DFT results

Crystal	Case	Theory	Remark	(+5/+1) charge transition level above the VBM of amorphous InGaZnO4 [eV]
an O vacancy with added N near the interface of amorphous SiO2 on amorphous InGaZnO4 (model 2)	2.3 Å into the amorphous InGaZnO4 from interface 1	HSE06 hybrid DFT	one site in one model; the glass itself may hold the carrier; the defect moves or rebonds away from this site; includes a wider rearrangement of the stack; an unsure charge correction; this method missed its lab check	1.83